Compound; Symmetry; System; Theory; Result
CuCoNi2Al4 intermetallic; Pmmm, #47; -1% uniaxial strain along [010]; PBEsol; "maximum first-shell bond length around copper 2.521 Å; average strain perpendicular to the loading direction 0.404 %"
copper cadmium tin oxide Cu2CdSnO4; C2/m, #12; +1.5% biaxial strain in the (001) plane; PBE; "maximum first-shell bond length around copper 1.892 Å; relative change in the (001) interplanar spacing -1.540 %"
AuCu2Sn3 intermetallic; Cm, #8; -1.5% biaxial strain in the (001) plane; r2SCAN; "maximum first-shell bond length around copper 2.939 Å; relative change in the (001) interplanar spacing 1.642 %"
Hf4CoCu intermetallic; C2/m, #12; +0.75% uniaxial strain along [010]; PBE; "maximum first-shell bond length around copper 3.204 Å; average strain perpendicular to the loading direction -0.243 %"
Pt3Cu intermetallic; Pmmm, #47; at 2.5 GPa; PBE; "maximum first-shell bond length around copper 2.756 Å; volumetric change -1.109 %"
Cu5NiSn2 intermetallic; Amm2, #38; at 10 GPa; PBEsol; "maximum first-shell bond length around copper 2.828 Å; volumetric change -6.026 %"
CaCu3Zn2; Cmmm; -3% biaxial strain in the (010) plane; PBE; maximum first-shell bond length around copper 2.629 Å
Au3CuSn4 intermetallic; Pmma, #51; +1% uniaxial strain along [001]; PBEsol; maximum first-shell bond length around copper 2.728 Å
Cu7Zn intermetallic; P2/m, #10; +1.6% biaxial strain in the (001) plane; PBE; "maximum first-shell bond length around copper 2.644 Å; relative change in the (001) interplanar spacing -1.093 %"
AgCuO; Cmme; +3.6% uniaxial strain along [001]; PBE; maximum first-shell bond length around copper 1.830 Å
copper indium tin oxide CuInSnO4; Pmc21, #26; -; r2SCAN; maximum first-shell bond length around copper 2.298 Å
AgCuNiSn intermetallic; Pmm2, #25; +3% uniaxial strain along [001]; PBE; "maximum first-shell bond length around copper 3.129 Å; average strain perpendicular to the loading direction -0.959 %"
Ir3CuAl12 intermetallic; Pmm2, #25; at 5 GPa; r2SCAN; "maximum first-shell bond length around copper 2.834 Å; volumetric change -3.154 %"
Be3Cu intermetallic; C2/m, #12; -3% biaxial strain in the (010) plane; LDA; "maximum first-shell bond length around copper 2.786 Å; relative change in the (010) interplanar spacing 4.829 %"
cobalt copper telluride CoCuTe4; P21/c, #14; -1.5% biaxial strain in the (001) plane; PBEsol; "maximum first-shell bond length around copper 2.737 Å; relative change in the (001) interplanar spacing 0.971 %"
Ru3Cu4Al3; Pm; at 2.5 GPa; r2SCAN; "maximum first-shell bond length around copper 3.038 Å; volumetric change -1.355 %"
AuCu5Sn6; C2/m; -3% biaxial strain in the (010) plane; PBE; "maximum first-shell bond length around copper 2.811 Å; relative change in the (010) interplanar spacing 3.357 %"
Au3Cu4; Imm2; -2% biaxial strain in the (001) plane; PBEsol; maximum first-shell bond length around copper 3.024 Å
Ag2CuSn intermetallic; Pmm2, #25; +2% uniaxial strain along [010]; PBEsol; "maximum first-shell bond length around copper 3.003 Å; average strain perpendicular to the loading direction -0.760 %"
copper chloride CuCl2; Pnnm, #58; -1% biaxial strain in the (010) plane; rev-vdW-DF2; "maximum first-shell bond length around copper 2.262 Å; relative change in the (010) interplanar spacing 0.983 %"
AuCuSn2 intermetallic; Pnnm, #58; -; r2SCAN; maximum first-shell bond length around copper 2.880 Å
copper lead oxide Cu2PbO2; C2/c, #15; -1.5% biaxial strain in the (001) plane; PBE; "maximum first-shell bond length around copper 1.877 Å; relative change in the (001) interplanar spacing 1.412 %"
Ni2Ag3Cu2Ga intermetallic; Pmmm, #47; at 9 GPa; PBE; "maximum first-shell bond length around copper 2.730 Å; volumetric change -6.003 %"
RuCo2Cu intermetallic; Cm, #8; -1.5% biaxial strain in the (100) plane; PBE; maximum first-shell bond length around copper 2.650 Å
CoAgCu intermetallic; Imm2, #44; at 6 GPa; PBEsol; "maximum first-shell bond length around copper 2.859 Å; volumetric change -3.481 %"
Mn3NiCu2Al6 intermetallic; P2/m, #10; at 1.5 GPa; PBE; "maximum first-shell bond length around copper 2.813 Å; volumetric change -1.137 %"
Au7Cu3 intermetallic; C2, #5; -1.5% biaxial strain in the (100) plane; PBE; "maximum first-shell bond length around copper 3.106 Å; relative change in the (100) interplanar spacing 2.570 %"
Ni3AgCu2Sn2; Pmm2; +1.2% biaxial strain in the (001) plane; PBE; "maximum first-shell bond length around copper 3.111 Å; relative change in the (001) interplanar spacing -1.456 %"
AgCuAl intermetallic; Imm2, #44; -; PBE; maximum first-shell bond length around copper 3.199 Å
Cu3Al2 intermetallic; C2/m, #12; +1.5% biaxial strain in the (001) plane; PBEsol; maximum first-shell bond length around copper 3.222 Å
Ag3Cu3Sn2; Amm2; +2% biaxial strain in the (010) plane; PBE; "maximum first-shell bond length around copper 3.223 Å; relative change in the (010) interplanar spacing -2.378 %"
potassium copper arsenide K2CuAs; Cmcm, #63; -; PBE; maximum first-shell bond length around copper 2.357 Å